monoclinic B₂HfNiO₆ (P2/c, no. 13), neutral V_{O} center / r2SCAN+U / change in net spin moment caused by a single vacancy: 0.00 μB
hexagonal Ag₃BBe₆O₉ (P6̄2m, no. 189), neutral V_{O} center / HSE / change in net spin moment caused by a single vacancy: 0.00 μB
hexagonal Hf₃N₂Zn (P6₃/mmc, no. 194), neutral V_{Zn} center / r²SCAN / change in net spin moment caused by a single vacancy: 0.00 μB
Pb7SnTe8 (Fm-3m), neutral Te vacancy / r2SCAN+rVV10 / change in net spin moment caused by a single vacancy: 0.00 μB
cubic Ag₂Ir₂O₇ (Fd3̄m, no. 227), neutral V_{O} center / r²SCAN / change in net spin moment caused by a single vacancy: -5.23 μB
tetragonal BaHgS₂ (I4/mcm, no. 140), neutral V_{Hg} center / r2SCAN+rVV10 / change in net spin moment caused by a single vacancy: 0.00 μB
tetragonal BiOSe (I4/mmm, no. 139), neutral V_{Bi} center / r²SCAN / change in net spin moment caused by a single vacancy: 0.00 μB
tetragonal Ir₄KO₂₄Sr₇Ta₄ (P4̄, no. 81), neutral V_{O} center / r²SCAN / change in net spin moment caused by a single vacancy: 1.09 μB